Simulation summary

clean (110) surface of GaSb, neutral Mg atom on Ga's site, 1.58 nm² slab cell / rev-vdW-DF2//r2SCAN+rVV10 (remark: r2SCAN+rVV10 missed its lab check) / segregation energy from the sixth atomic layer to the top atomic layer, negative if favourable: -0.10 eV / E<sub>seg</sub> (layer 6 → layer 2), negative if favorable: -0.19 eV / segregation energy from the sixth atomic layer to the third atomic layer, negative if favourable: 0.02 eV / segregation energy from the sixth to the fourth atomic layer, negative if favourable: -0.01 eV
clean GaAs(110), neutral Cd atom on Ga's site, 1.35 nm² cell / HSE06-D3(BJ)//r2SCAN+rVV10 (remark: r2SCAN+rVV10 missed its lab check; its electronic state is in doubt) / segregation energy from the sixth atomic layer to the top atomic layer, negative if favourable: -0.59 eV / E<sub>seg</sub> (layer 6 → layer 2), negative if favorable: -0.20 eV / segregation energy from the sixth atomic layer to the third atomic layer, negative if favourable: -0.07 eV / segregation energy from the sixth to the fourth atomic layer, negative if favourable: -0.02 eV
adsorbate-free GaAs(110) at an in-plane lattice strain of −3.0%, neutral P atom on As's site, 1.27 nm² slab cell / r2SCAN+rVV10 (remark: this method missed its lab check) / segregation energy from the sixth atomic layer to the top atomic layer, negative if favourable: 0.25 eV / E<sub>seg</sub> (layer 6 → layer 2), negative if favorable: 0.01 eV / segregation energy from the sixth atomic layer to the third atomic layer, negative if favourable: 0.04 eV / segregation energy from the sixth to the fourth atomic layer, negative if favourable: 0.00 eV
clean (110) surface of GaAs, neutral B atom on Ga's site, 1.35 nm² slab cell / RPBE//r2SCAN+rVV10 (remark: r2SCAN+rVV10 missed its lab check) / segregation energy from the sixth atomic layer to the top atomic layer, negative if favourable: 0.02 eV / E<sub>seg</sub> (layer 6 → layer 2), negative if favorable: -0.05 eV / segregation energy from the sixth atomic layer to the third atomic layer, negative if favourable: -0.08 eV / segregation energy from the sixth to the fourth atomic layer, negative if favourable: -0.01 eV
clean AlAs(110), neutral Be atom on Al's site, 1.36 nm² cell / rev-vdW-DF2//r2SCAN+rVV10 (remark: r2SCAN+rVV10 missed its lab check; may include the trapping of the dopant's carrier) / segregation energy from the sixth atomic layer to the top atomic layer, negative if favourable: -0.13 eV / E<sub>seg</sub> (layer 6 → layer 2), negative if favorable: 0.07 eV / segregation energy from the sixth atomic layer to the third atomic layer, negative if favourable: 0.00 eV / segregation energy from the sixth to the fourth atomic layer, negative if favourable: -0.01 eV
clean InSb(110), neutral Si atom on Sb's site, 1.80 nm² cell / r2SCAN+rVV10 (remark: this method missed its lab check) / segregation energy from the sixth atomic layer to the top atomic layer, negative if favourable: 0.34 eV / E<sub>seg</sub> (layer 6 → layer 2), negative if favorable: 0.02 eV / segregation energy from the sixth atomic layer to the third atomic layer, negative if favourable: 0.06 eV / segregation energy from the sixth to the fourth atomic layer, negative if favourable: -0.01 eV